Calculated properties

amorphous Al2O3 with a LuNb overlayer
functional: DFT (r2SCAN)
remark: a learned potential made the glass; this method failed a lab check: effective work function on HfO₂
effective work function (EWF): 3.47 eV

amorphous Al2O3 with a Mo3Ba overlayer
functional: DFT (r2SCAN)
remark: a learned potential made the glass; this method failed a lab check: effective work function on HfO₂
effective work function (EWF): 3.40 eV

amorphous Al2O3 with a MnZr overlayer
functional: DFT (r2SCAN)
remark: a learned potential made the glass; this method failed a lab check: effective work function on HfO₂
effective work function (EWF): 3.60 eV

amorphous HfO2 with a Bi3Ni overlayer
functional: DFT (r2SCAN)
remark: a learned potential made the glass; this method failed a lab check: effective work function on HfO₂
effective work function (EWF): 4.44 eV

amorphous ZrO2 with an IrRu overlayer
functional: DFT (r2SCAN)
remark: a learned potential made the glass; this method failed a lab check: effective work function on HfO₂
effective work function (EWF): 4.68 eV

amorphous ZrO2 with an AlLu overlayer
functional: DFT (r2SCAN)
remark: a learned potential made the glass; this method failed a lab check: effective work function on HfO₂
effective work function (EWF): 3.58 eV

amorphous HfO2 with a Cr overlayer
functional: DFT (r2SCAN)
remark: a learned potential made the glass; this method failed a lab check: effective work function on HfO₂
effective work function (EWF): 3.88 eV

BeNb on amorphous HfO2
functional: DFT (r2SCAN)
remark: a learned potential made the glass; this method failed a lab check: effective work function on HfO₂
effective work function (EWF): 3.61 eV

amorphous HfO2 with a NiSi3 overlayer
functional: DFT (r2SCAN)
remark: a learned potential made the glass; this method failed a lab check: effective work function on HfO₂
effective work function (EWF): 3.85 eV

Hf3Ti on amorphous ZrO2
functional: DFT (r2SCAN)
remark: a learned potential made the glass; this method failed a lab check: effective work function on HfO₂
effective work function (EWF): 3.74 eV

TaSi3 on amorphous HfO2
functional: DFT (r2SCAN)
remark: a learned potential made the glass; this method failed a lab check: effective work function on HfO₂
effective work function (EWF): 3.98 eV

amorphous SiO2 with a Hf overlayer
functional: DFT (r2SCAN)
remark: a learned potential made the glass
effective work function (EWF): 3.71 eV
Φ_m of the separated electrode: 3.48 eV
unrelaxed interfacial separation energy per unit area: 3.08 J/m²

amorphous HfO2 with a CuTa overlayer
functional: DFT (r2SCAN)
remark: a learned potential made the glass; this method failed a lab check: effective work function on HfO₂
effective work function (EWF): 3.92 eV

amorphous ZrO2 with a HfZr overlayer
functional: DFT (r2SCAN)
remark: a learned potential made the glass; this method failed a lab check: effective work function on HfO₂
effective work function (EWF): 3.72 eV

amorphous HfO2 with a Hf3Au overlayer
functional: DFT (r2SCAN)
remark: a learned potential made the glass; this method failed a lab check: effective work function on HfO₂
effective work function (EWF): 3.48 eV

amorphous HfSiO4 with a SbTa overlayer
functional: DFT (r2SCAN)
remark: a learned potential made the glass; this method failed a lab check: effective work function on HfO₂
effective work function (EWF): 4.80 eV

Ti3Tc on amorphous ZrO2
functional: DFT (r2SCAN)
remark: a learned potential made the glass; this method failed a lab check: effective work function on HfO₂
effective work function (EWF): 3.83 eV

amorphous SiO2 with a Hf3Sb overlayer
functional: DFT (r2SCAN)
remark: a learned potential made the glass
effective work function (EWF): 4.02 eV
Φ_m of the separated electrode: 3.85 eV
unrelaxed interfacial separation energy per unit area: 1.28 J/m²

Au on amorphous HfO2
functional: DFT (r2SCAN)
remark: a learned potential made the glass; this method failed a lab check: effective work function on HfO₂
effective work function (EWF): 4.92 eV

amorphous Al2O3 with a Re3W overlayer
functional: DFT (r2SCAN)
remark: a learned potential made the glass; this method failed a lab check: effective work function on HfO₂
effective work function (EWF): 4.15 eV

amorphous HfO2 with an AlSn overlayer
functional: DFT (r2SCAN)
remark: a learned potential made the glass; this method failed a lab check: effective work function on HfO₂
effective work function (EWF): 3.58 eV

amorphous HfO2 with an AlSi overlayer
functional: DFT (r2SCAN)
remark: a learned potential made the glass; this method failed a lab check: effective work function on HfO₂
effective work function (EWF): 3.39 eV

amorphous SiO2 with a Cr overlayer
functional: DFT (r2SCAN)
remark: a learned potential made the glass
effective work function (EWF): 4.05 eV
Φ_m of the separated electrode: 4.01 eV
unrelaxed interfacial separation energy per unit area: 2.01 J/m²

amorphous SiO2 with a Pt3Bi overlayer
functional: DFT (r2SCAN)
remark: a learned potential made the glass
effective work function (EWF): 4.08 eV
Φ_m of the separated electrode: 4.07 eV
unrelaxed interfacial separation energy per unit area: 0.065 J/m²

Al3Nb on amorphous Al2O3
functional: DFT (r2SCAN)
remark: a learned potential made the glass; this method failed a lab check: effective work function on HfO₂
effective work function (EWF): 3.81 eV

amorphous Al2O3 with a ReTi overlayer
functional: DFT (r2SCAN)
remark: a learned potential made the glass; this method failed a lab check: effective work function on HfO₂
effective work function (EWF): 3.90 eV

amorphous HfO2 with a Tc3Ir overlayer
functional: DFT (r2SCAN)
remark: a learned potential made the glass; this method failed a lab check: effective work function on HfO₂
effective work function (EWF): 4.16 eV

NiTa on amorphous Al2O3
functional: DFT (r2SCAN)
remark: a learned potential made the glass; this method failed a lab check: effective work function on HfO₂
effective work function (EWF): 3.98 eV

amorphous ZrO2 with a BiCu overlayer
functional: DFT (r2SCAN)
remark: a learned potential made the glass; this method failed a lab check: effective work function on HfO₂
effective work function (EWF): 4.40 eV

amorphous ZrO2 with a Sr3Ru overlayer
functional: DFT (r2SCAN)
remark: a learned potential made the glass; this method failed a lab check: effective work function on HfO₂
effective work function (EWF): 3.56 eV

amorphous HfO2 with a La3Ti overlayer
functional: DFT (r2SCAN)
remark: a learned potential made the glass; this method failed a lab check: effective work function on HfO₂
effective work function (EWF): 3.30 eV

amorphous SiO2 with a CdZr overlayer
functional: DFT (r2SCAN)
remark: a learned potential made the glass
effective work function (EWF): 3.79 eV
Φ_m of the separated electrode: 3.71 eV
unrelaxed interfacial separation energy per unit area: 0.626 J/m²